When the aqueous cleavage of the W-O bond of WO2(OH)-OWO2OH (a cluster model of WO3) by acid hydrolysis with H3O⁺ (3 further explicit waters, etchant at 1 mol/L, hydrolysis) is calculated with ωB97M-V/SMD//B3LYP-D4 (remark: this method missed its lab check; probably too high, as the hydronium must stay beside the bond; includes the metal's uptake of water; the metal may hold too few waters; forms with a further bridge, which can be much lower, were left out), the electronic energy of the reactant complex relative to the isolated reactants is -82.2 kJ/mol, the TS electronic energy relative to free reactants (W-O bond breaking) is -37.4 kJ/mol and the electronic energy of the product complex relative to the isolated reactants is -27.4 kJ/mol.